First-principles data

According to r2SCAN, Hf2Rh2Ag in P4/mbm, no. 127 has a mean net atomic charge of Hf from Bader analysis of 1.67 e, a mean net atomic charge of Rh from Bader analysis of -1.49 e and a mean net atomic charge of Ag from Bader analysis of -0.37 e.